Calculated properties

| Formula | Space group | Functional | Result |
|---|---|---|---|
| HfTiAs | I4/mmm | DFT-r2SCAN | field gradient Vzz (Hf) -15.9 ×10²¹ V/m²; field gradient's asymmetry (Hf) 0.00; quadrupole coupling size (Hf) 1297 MHz; highest NQR line (Hf) 278 MHz; field gradient Vzz (Ti) -3.34 ×10²¹ V/m²; field gradient's asymmetry (Ti) 0.00 |
| K₂Au₂P₂Se₆ | C2/m | r²SCAN+rVV10 | energy above hull 0.0 meV/atom; cohesive energy 3.28 eV/atom; density 5.24 g/cm³; formation energy with spin-orbit coupling -0.539 eV/atom |
| Rb₂NpBr₆ | P4/mnc | r²SCAN+U | formation energy -1.87 eV per atom |
| Cs₂ZnFe(CN)₆ | Fm-3m | DFT-r2SCAN | energy above hull 11 meV/atom; cohesive energy 5.34 eV/atom; density 3.25 g/cm³ |
| Bi2TiO5 | Pnma | DFT-r2SCAN | mean Bader charge (Bi) 2.00 e; mean Bader charge (Ti) 2.26 e; mean Bader charge (O) -1.25 e |
| Ta₂VSi₆ | C222 | DFT-r2SCAN | electrons per atom (filled shells, Ta 5d) 4.5; band centre from the Fermi level (filled shells, Ta 5d) -3.19 eV; electrons per atom (filled shells, V 3d) 4.2; band centre from the Fermi level (filled shells, V 3d) -2.07 eV; electrons per atom (filled shells, Si 3p) 2.7; band centre from the Fermi level (filled shells, Si 3p) -4.66 eV |
| TlBa₄SbO₈ | Cmmm | r²SCAN+SOC | valence spin splitting 0.00 meV; valence spin splitting coefficient α 0.00 eV Å; conduction spin splitting 0.00 meV; conduction spin splitting coefficient α 0.00 eV Å |
| Sr₂PdZn₃Ge₄ | P-4m2 | DFT-r2SCAN | reflectance (450 nm) 51 %; reflectance (550 nm) 45 %; reflectance (633 nm) 48 %; reflectance (650 nm) 51 % |
| YScCr2B8 | Pmc21 | DFT-r2SCAN | plasma frequency 0.76 eV; rms Fermi velocity 2.34 ×10⁵ m/s; resistivity times mean free path 208 ×10⁻¹⁶ Ω m²; lowest plasma frequency 0.64 eV; highest plasma frequency 0.81 eV; resistivity times mean free path along best axis 178 ×10⁻¹⁶ Ω m² |
| Ta3Nb3Rh2 | R32 | DFT-r2SCAN | field gradient Vzz (Ta) 20.1 ×10²¹ V/m²; field gradient's asymmetry (Ta) 0.00; quadrupole coupling size (Ta) 1537 MHz; highest NQR line (Ta) 329 MHz; field gradient Vzz (Nb) 9.02 ×10²¹ V/m²; field gradient's asymmetry (Nb) 0.00 |
| Sr₂MgAg₄Sn₃ | P-4m2 | DFT-r2SCAN | states at the Fermi level per eV per atom of its element (Sr 4d) 0.60; states at the Fermi level per eV per atom of its element (Ag 4d) 0.068; states at the Fermi level per eV per atom of its element (Sn 5s) 0.032; states at the Fermi level per eV per atom of its element (Sn 5p) 0.63 |
| MnNi₅As | P4/mmm | DFT-r2SCAN | log moment slope with log volume 1.43; hydrostatic bulk modulus 172 GPa |